Computed values

K2MnCl4 (P2_1/m, #11) / r2SCAN+U+rVV10 (remark: the magnetic order is undecided) / net magnetic moment 0.00 μB per atom
Rb4RaAs2 (Pnma, #62) / r2SCAN+rVV10 / net magnetic moment 0.00 μB per atom
VReFe2 (F-43m) / DFT (r2SCAN) / net magnetic moment 1.19 μB per atom
RbKNaAs (F-43m, #216) / DFT (r2SCAN) / net magnetic moment 0.00 μB per atom
PmCuSi (P6_3/mmc, #194) / DFT (r2SCAN) (remark: 4f moments left out) / net magnetic moment 0.00 μB per atom
Cs7GdO5 (F-43m, #216) / DFT (PBE) / net magnetic moment 0.54 μB per atom
PbHf(BO3)2 (P21) / DFT (r2SCAN) / net magnetic moment 0.00 μB per atom
PbSn2BrF5 (Cm, #8) / r2SCAN+rVV10 / net magnetic moment 0.00 μB per atom
BaAgSb (P-6m2, #187) / DFT (r2SCAN) / net magnetic moment 0.00 μB per atom
Mg4CdS5 (C2/m) / r2SCAN+rVV10 / net magnetic moment 0.00 μB per atom
Sr2CoTi2O7 (Cmcm, #63) / r2SCAN+U / net magnetic moment 0.00 μB per atom
NiOs5P (P4/mmm) / DFT (r2SCAN) / net magnetic moment 0.00 μB per atom